Rb2N2O3Se3 (space group #6)
functional: DFT (PBEsol)
remark: doubtful
hole mass (harmonic mean over directions): 2.193 m_e

Ti5VN6 (100) surface (space group #12), 12.6 Å film
functional: DFT (PBEsol)
surface energy: 1.31 J/m²

Si5C3Ge2 (space group #160), neutral carbon-on-silicon antisite (site 5 of 5), 30-atom cell
functional: revPBE
density of states within about 0.4 eV of the Fermi level: 0.208 states/eV per atom

O1-nickel(IV) oxide (space group #164), free-standing 2D crystal, 4 layers
functional: r2SCAN meta-GGA
remark: doubtful
hole mass (harmonic mean over directions): 2.937 m_e

SnGeTeSe3, free-standing 2D crystal
functional: DFT (PBE)
formation energy: -0.16 eV per atom

InGaAsSb (space group #25), neutral arsenic-on-antimony antisite, 32-atom cell, from the pure elements
functional: PET-OMat-S (machine-learned potential)
formation energy: -0.31 eV

KLaC2O6 (space group #31)
functional: DFT (PBEsol)
formation energy: -2.24 eV per atom

TiSnS4 (space group Imma), (110) surface, 5.1 Å film
functional: DFT (PBE)
ionization potential: 6.05 eV

ScPdSb (space group #44), neutral missing antimony atom, under +0.75% of biaxial strain in the (110) plane (on the ordered crystal's own axes), 24-atom cell, from the pure elements
functional: DFT-LDA
remark: doubtful: it includes the strain energy of another functional's geometry
formation energy: 4.66 eV

galena (PbS) (space group Fm-3m), (001) surface, 14.8 Å film
functional: DFT-LDA
remark: doubtful: it includes the strain energy of another functional's geometry
surface energy: 0.34 J/m²

TaMoSe4 (space group #187), neutral missing selenium atom (next to 3 Ta), 24-atom cell, from the pure elements
functional: PET-OMAD-S (machine-learned potential)
remark: doubtful: it includes the strain energy of another functional's geometry
formation energy: 2.89 eV

Al4PAs2Sb (space group R3m), (11-20) surface, 8.2 Å film
functional: revTPSS
remark: doubtful: it includes the strain energy of another functional's geometry
surface energy: 0.64 J/m²

MgCd3SSe3 (space group R3m), (11-20) surface, 4.2 Å film
functional: DFT (PBEsol)
surface energy: 0.33 J/m²

Ni8CO (space group P4/mmm), neutral B interstitial, 40-atom cell
functional: r2SCAN meta-GGA
net spin moment of the cell: 10.69 μB
largest spin moment on one atom: 0.817 μB

SnSi3Ge4 (space group #24), neutral missing germanium atom (next to 2 Si and 2 Sn), 32-atom cell, from the pure elements
functional: DFT-LDA
remark: doubtful: it includes the strain energy of another functional's geometry
formation energy: 2.58 eV

In6P3SbAs2 (10-10) surface (space group #157), 12.8 Å film
functional: DFT (PBEsol)
theoretical band gap: 0.85 eV